DFT results

We ran ωB97X-D3(BJ) on gaseous AlH2(hmds) (name: (bis(trimethylsilyl)amido)dihydridoaluminium) and found that its r(Al-H) (center to ligand) is 1.584 Å, its distance between Al and N is 1.784 Å, its H–Al–H angle is 120 ° and its angle between the Al–H and Al–N bonds is 120 °.
We ran B3LYP-D4/C-PCM on the first intermediate in the aqueous cleavage of the Si-N bond of Si(SiH3)(NH2)2-NHSiH3 (a cluster model of silicon-rich nitride) by HF with H3O⁺ (3 further explicit waters, etchant at 1 mol/L, its parts already together, associative path; at this point: adduct) and found that its internuclear distance of the scissile Si–N bond to the leaving group is 1.716 Å, its Si–F bond distance (new bond) is 1.727 Å and its angle subtended at the central atom by the added group and the leaving group is 92 °.
We ran r2SCAN+rVV10 on a Cl atom (in Cl3Hf; bonded to Hf; one of 3 alike) of the adsorbed product of the step HfCl4 → HfCl3* + Cl* on clean GaAs(110) surface (0.74 nm⁻² coverage) (remark: the product may have lower forms) and found that its d_Cl-Hf is 2.32 Å and its Δz above the uppermost heavy atom of the adsorbate-free surface is 1.8 Å.
We ran DLPNO-CCSD(T)/CBS//B3LYP-D4 plus ωB97M-V/SMD solvation with no outer waters on the substitution step from [SiO(OH)3]⁻ to [Si(C2O4)(OH)3]⁻ in water (C2H2O4 consumed, H2O released) (ligand, in any protonation state: oxalate) (remark: not checked against measurements, and ωB97M-V/SMD's mean absolute error on binding constants is 8.1 log units) and found that its log K at 25 °C is 12.5.
We ran r2SCAN+rVV10//rev-vdW-DF2 on MoI2 (Cmce) (remark: not checked against measurements) and found that its harmonic ΔG of formation from Mo(s) + I2(g) at 200 °C and 1 bar I2 is -0.424 eV/atom, its harmonic ΔG of formation from Mo(s) + I2(g) at 300 °C and 1 bar I2 is -0.369 eV/atom and its harmonic ΔG of formation from Mo(s) + I2(g) at 400 °C and 1 bar I2 is -0.315 eV/atom.
We ran r2SCAN ΔSCF on a Ga atom (neighbours O at 1.83, 1.86 and 1.86 Å; H at 1.61 Å; nearest metal Zn at 2.85 Å; 1.61 Å from the defect) at an O vacancy holding one H (charge -1; as H on metal; the missing O was bonded to 1 Ga and 2 Zn; nearest metals Ga at 1.8 Å, Zn at 2.0 Å, Zn at 2.7 Å, Ga at 3.0 Å and Ga at 3.3 Å) in amorphous InGaZnO4 cooled from the melt at 3 K/ps (remark: not checked against measurements; a learned potential made the glass; metals trap two of the electrons, and in HSE06 such forms are almost never as stable as charge +1; includes a lasting rearrangement of the glass; without the cell's charged background, about 0.2 eV higher per unit of positive charge) and found that its Ga 2p chemical shift in binding energy, referenced to the average of all Ga sites in the defect-free film is 0.16 eV.
We ran PBE0-D3(BJ)//ωB97X-D3(BJ) on the gas-phase dissociative ionization e⁻ + ZnMe(CH2tBu) → ZnMe + CH2tBu⁺ (rearranged) + 2 e⁻ (remark: not checked against measurements) and found that its thermodynamic energy threshold E_thr at 0 K is 9.30 eV.
We ran ωB97X-D3(BJ) on gaseous SiF4(PMe3)⁻ (doublet, in loosely held pieces, anion of: tetrafluoro(trimethylphosphine)silicon) (remark: the ion is at best metastable) and found that its shortest Si–F distance is 1.644 Å and its distance between Si and P is 5.028 Å.
We ran DFT (LDA) on vacancy-compensated La-doped Pca2₁ Hf0.5Zr0.5O2, La on 6.25% of cation sites and vacancies on 1.56% of O sites (Hf15Zr15La2O63 SQS (one configuration), (111) film, in-plane strain +3% biaxial, single domain, long axis labelled 1, polarization axis labelled 3 with its sense taken from the fluorite parent) (remark: not checked against measurements) and found that its elastic stiffness constant C44 is 71 GPa, its elastic stiffness constant C55 is 44 GPa and its elastic stiffness constant C66 is 75 GPa.
We ran ωB97M-V//ωB97X-D3(BJ) on the gas-phase dissociation MoO2Cl2⁺ → MoOCl2 + O⁺ (remark: not checked against measurements) and found that its fragmentation energy at 0 K is 7.87 eV.
When substitutional Al on Ru sites at the Σ3 (111)[1-10] STGB in CsCl-structured RuAl (3.24 solute atoms/nm²) is calculated with r2SCAN + Landauer transport (remark: this method missed its lab check on pure metals' clean boundaries; may not be converged), the solute contribution to the specific grain boundary resistance is 0.78 fΩ m², the Sharvin-corrected specific resistance is 2.28 fΩ m², the mean reflection coefficient for electrons is 76.0 % and the conductance per area from the Landauer formula is 0.3331 ×10¹⁵ S/m².
We ran RPBE//rev-vdW-DF2 on the surface step CHCHCHCO* + O* → CCHCHCO* + OH* on the (0001) face of ruthenium and found that its ETS − EIS, with the reactants adsorbed separately as the initial state is 1.47 eV.
We ran r2SCAN molecular dynamics on the recoil ejection of SiF3 from the surface of Si(111), with one H on each top Si atom, then modified (added HF: 3.5 per nm²) (kick along the outward normal to the group SiF3 as a whole, which has 1 Si-Si bond to the surface and whose Si lies 0.93 Å below the highest atom, 1.15 nm² cell at 0 K, one trajectory after a recoil of 4.498 eV) and found that its SiF3 height at 16.3 fs relative to its initial position is 0.50 Å, its SiF3 height at 35.8 fs relative to its initial position is 1.03 Å, its SiF3 height at 58.3 fs relative to its initial position is 1.51 Å, its SiF3 height at 91.3 fs relative to its initial position is 2.01 Å and its SiF3 height at 151.3 fs relative to its initial position is 2.51 Å.
When gaseous IO⁺ (triplet, cation of: iodine monoxide) is calculated with ωB97X-D3(BJ), the distance between O and I is 1.781 Å.
We ran transition-state theory with Eckart tunneling on ωB97M-V//ωB97X-D3(BJ) (ωB97X-V for some structures) on MoOCl4 + SiH2Cl2 → MoO(SiHCl2)Cl3 + HCl (silylation, gas phase) (remark: not checked against measurements) and found that its log₁₀ of the second-order rate constant (cm³ molecule⁻¹ s⁻¹) in the infinite-pressure limit at 100 °C is -33.0, its log₁₀ of the second-order rate constant (cm³ molecule⁻¹ s⁻¹) in the infinite-pressure limit at 200 °C is -29.1, its log₁₀ of the second-order rate constant (cm³ molecule⁻¹ s⁻¹) in the infinite-pressure limit at 300 °C is -26.5 and its log₁₀ of the second-order rate constant (cm³ molecule⁻¹ s⁻¹) in the infinite-pressure limit at 400 °C is -24.6.
We ran r2SCAN+rVV10 on tetrakis(ethylmethylamido)hafnium adsorbed on model native oxide of Cu: Cu2O(100), bridging OH coverage 5.6 per nm² (lateral cell area: 1.43 nm²) and found that its nearest-neighbor distance from the molecule's Hf to surface O is 2.44 Å, its nearest-neighbor distance from the molecule's N to surface H is 1.74 Å, its percentage elongation of the most stretched Hf-N bond of the adsorbate is 4 % and its net molecular charge in the adsorbed state (Bader partitioning) is 0.06 e.
When the reaction OH(surface) + 1/2 F2(g) → F(surface) + 1/2 O2(g) + 1/2 H2(g) on a-HfO2 surface after ligand exchange of 0.8 OH/nm² by F, starting from 6.7 OH/nm² (lateral cell area of 1.20 nm²) is calculated with rev-vdW-DF2//r2SCAN+rVV10 (remark: not checked against measurements; one patch of a glass that a learned potential made), the mean energy change of the reaction on going from zero to this coverage is -1.00 eV.
When the removal of one surface atom as AlCl(g) on aluminum (111) surface, bare before adsorption, with 3.6 × 10¹⁴ Cl atoms/cm² adsorbed (lateral cell area of 0.83 nm²) is calculated with r2SCAN+rVV10 (remark: not checked against measurements; a rebuilt layer, which a real surface needn't reach; an upper bound), the energy required for removal at the least strongly held site found, any ligands being taken from the surface is 2.06 eV.
When the band of the bend of OH bonded to two Al (the highest in wavenumber of 3 such; one mode per cell) at the reacting site before the step O-H* + SiMe2(NMe2)2 → O-SiMe2(NMe2)* + HNMe2 on hydroxylated α-Al2O3(0001) slab bearing 15.3 bridging OH per square nanometer of surface (lateral cell size 1.4 nm²) is calculated with r2SCAN+rVV10 (remark: not checked against measurements), the integrated IR absorption intensity per cell, polarised along the surface normal is 2.7 km/mol.
When an isolated Cs⁰–Pb⁰ atom pair (state: lowest found, energy reference: free atoms) is calculated with scalar-relativistic LDA (remark: not checked against measurements), the energy relative to the separated atoms at R = 0.4 Å is 9407.2 eV, the energy relative to the separated atoms at R = 0.45 Å is 6619.7 eV, the energy relative to the separated atoms at R = 0.5 Å is 4817.6 eV, the energy relative to the separated atoms at R = 0.6 Å is 2688.7 eV, the energy relative to the separated atoms at R = 0.7 Å is 1567.7 eV and the energy relative to the separated atoms at R = 0.8 Å is 964.0 eV.
When the reaction MoO(PhEt)* → Mo(PhEt)* + O* on Mo(110) (PhEt: ethylbenzene) is calculated with optB88-vdW//rev-vdW-DF2 (remark: this method puts whole depositions too far uphill), the ΔE of reaction with adsorbates at infinite separation is -0.18 eV.
We ran r2SCAN+rVV10 on HfCl4 adsorbed on a full inhibitor layer of ethanol (bound by EtOH → C2H5O* + ½ H2; 4.2 per nm²), less one molecule per cell, on pristine Pt(111) (lateral cell area: 1.67 nm²) (remark: not checked against measurements) and found that its ΔE_ads for the molecularly adsorbed state (negative = stable) is -1.87 eV.
When a Zn atom (bonded to 4 O; 3.19 Å from the defect) at interstitial H (charge +1; as a hydroxyl; nearest metals Zn at 2.5 Å, In at 2.5 Å, Zn at 2.8 Å, In at 2.8 Å and Zn at 2.8 Å) in amorphous In-Ga-Zn oxide (In:Ga:Zn = 1:3:6) is calculated with HSE06 on r2SCAN geometries (remark: such values missed their lab check; a learned potential made the glass), the ⁶⁷Zn quadrupolar coupling constant C_Q is -15.5 MHz.
When an In atom (bonded to 6 O; 3.65 Å from the defect) at an O vacancy holding one H (charge -1; as H on metal; the missing O was bonded to 3 In and 1 Ga; nearest metals Ga at 1.6 Å, In at 2.3 Å, In at 2.6 Å, In at 3.0 Å and In at 3.6 Å) in a-In-Ga-O (cation ratio In:Ga = 3:1) is calculated with DFT (r2SCAN) (remark: such values missed their lab check, which had only other elements; a learned potential made the glass; it may ionize in a larger cell; metals trap two of the electrons, and in HSE06 such forms are almost never as stable as charge +1), the ¹¹⁵In quadrupole coupling C_Q (eQV_zz/h) is 79 MHz and the η (EFG) is 0.83.